| compound | space group | system | functional | remark | result |
|---|---|---|---|---|---|
| ZnLa$_3$O$_6$ | Cmc2$_1$ | Al$_{\mathrm{Zn}}$, 1/4 substitution | GGA-PBEsol | - | N(E) within ~0.4 eV of E$_F$ 0.795 states/eV per atom |
| Co$_2$KSe$_2$ | I4/mmm | - | r²SCAN | doubtful: it relaxed to a cell whose proportions differ from the given one's by over 8% | N(E) within ~0.4 eV of E$_F$ 0.493 states/eV per atom; spin polarization near the Fermi level -56.30 %; Voigt–Reuss–Hill shear modulus 23.32 GPa; Hill-averaged Young's modulus 59.08 GPa; elastic stiffness constant C$_{11}$ 93.70 GPa; elastic stiffness constant C$_{12}$ 18.08 GPa |
| hexagonal niobium diboride | - | La$_{\mathrm{Nb}}$, 1/8 substitution | HSE | - | N(E) within ~0.4 eV of E$_F$ 0.290 states/eV per atom |
| SnGa$_4$Zn$_3$La$_2$ | C222 | Al$_{\mathrm{Ga}}$ (site 2 of 3), 1/12 substitution | r2SCAN+SOC | - | N(E) within ~0.4 eV of E$_F$ 0.276 states/eV per atom |
| Ta2NbSi3C6 | P3m1 | N substituting for C (site 6 of 6), 1 in 24 | SOGGA11 | - | N(E) within ~0.4 eV of E$_F$ 0.178 states/eV per atom |
| Ta$_2$Se | P4/nmm | Ge$_{\mathrm{Ta}}$ (13-fold site), 6.25% Ge doping | HISS | - | N(E) within ~0.4 eV of E$_F$ 0.377 states/eV per atom |
| HfTiTe4 | Imma | Nb substituting for Hf, 1 in 4 | r²SCAN | - | N(E) within ~0.4 eV of E$_F$ 0.459 states/eV per atom |
| GaMg$_2$Ca$_3$ | C2/m | Li$_{\mathrm{Ga}}$, 1/6 substitution | LDA | - | N(E) within ~0.4 eV of E$_F$ 0.724 states/eV per atom |
| L12 SnPt$_3$ | - | Be$_{\mathrm{Pt}}$, 4.17% Be doping | GGA-PBEsol | - | N(E) within ~0.4 eV of E$_F$ 0.327 states/eV per atom |
| AgPd$_3$Ca$_2$ | R$\bar{3}$m | V$_{\mathrm{Ag}}^{0}$, calculated in a cell of 24 atoms | vdW-DF3-opt2 | - | N(E) within ~0.4 eV of E$_F$ 0.442 states/eV per atom |
| PbTe$_3$ | P4/nmm | Cl$_{\mathrm{Te}}$ (next to 6 Te), 1/24 substitution | r²SCAN | - | N(E) within ~0.4 eV of E$_F$ 0.420 states/eV per atom |
| NbWGeSi3 | P4mm | - | LDA | - | N(E) within ~0.4 eV of E$_F$ 0.257 states/eV per atom |
| Ni$_4$Pd$_4$Pt | I4/mmm | O$_{\mathrm{i}}^{0}$, calculated in a cell of 27 atoms | LDA | - | N(E) within ~0.4 eV of E$_F$ 1.540 states/eV per atom; spin polarization near the Fermi level -47.88 %; total spin moment m$_s$ of the cell 13.83 μ_B; maximum atom-resolved spin moment 0.788 μ_B |
| CaCu2Al2 | I4/mmm | - | GGA-PBEsol | - | N(E) within ~0.4 eV of E$_F$ 0.493 states/eV per atom |
| AlB2-type yttrium diboride | - | Ca$_{\mathrm{Y}}$, 1/8 substitution | TM | - | N(E) within ~0.4 eV of E$_F$ 0.329 states/eV per atom |
| W$_3$Nb | Fm$\bar{3}$m | - | AM05 | - | N(E) within ~0.4 eV of E$_F$ 0.413 states/eV per atom |
| delta′-Ti2N | I41/amd | Ag substituting for Ti, 1 in 20 | HSE | - | N(E) within ~0.4 eV of E$_F$ 0.333 states/eV per atom |
| Fe2AgS3 | Cmce | N substituting for S (4-fold site), 1 in 12 | r²SCAN | - | N(E) within ~0.4 eV of E$_F$ 0.654 states/eV per atom |
| CrB-type tantalum monoboride | - | Nb$_{\mathrm{Ta}}$, 7.14% Nb doping | HISS+SOC | - | N(E) within ~0.4 eV of E$_F$ 0.154 states/eV per atom |
| Ga$_3$La | P6$_3$/mmc | V$_{\mathrm{La}}^{0}$, calculated in a cell of 24 atoms | LDA | - | N(E) within ~0.4 eV of E$_F$ 0.442 states/eV per atom |
| SnPtHf$_6$ | Pm$\bar{3}$ | Hf$_{\mathrm{Pt}}^{0}$, calculated in a cell of 32 atoms | r²SCAN | - | N(E) within ~0.4 eV of E$_F$ 1.040 states/eV per atom |
| AlCuY | P31m | Pb$_{\mathrm{Al}}$, 1/9 substitution | TM | - | N(E) within ~0.4 eV of E$_F$ 0.548 states/eV per atom |
| Al$_2$Zn$_2$MgBa | P$\bar{3}$m1 | V$_{\mathrm{Al}}^{0}$, calculated in a cell of 24 atoms | r2SCAN+D3(BJ)+SOC | - | N(E) within ~0.4 eV of E$_F$ 0.435 states/eV per atom |
| Al$_6$CuNiPt$_2$ | P3m1 | Pt$_{\mathrm{i}}^{0}$, calculated in a cell of 30 atoms | HSE | - | N(E) within ~0.4 eV of E$_F$ 0.173 states/eV per atom |